Compound  Symmetry  System  Method  Result
ZrTa3Si4Te4  I4mm  (001) biaxial strain, ε = +2.4%  DFT (LDA)  density of states within about 0.4 eV of the Fermi level 0.407 states/eV per atom
ZrTiTa4Mo6  C2/m  2.5 GPa  DFT-PBEsol  density of states within about 0.4 eV of the Fermi level 0.976 states/eV per atom
Ti8LiPtCu2  C2/m  -  BEEF-vdW  density of states within about 0.4 eV of the Fermi level 0.828 states/eV per atom; energy of mixing from Ti4LiCu and Ti4PtCu in the Cmmm structure 0.340 meV/atom
TaVAl  Imma  -  DFT-r2SCAN  density of states within about 0.4 eV of the Fermi level 0.758 states/eV per atom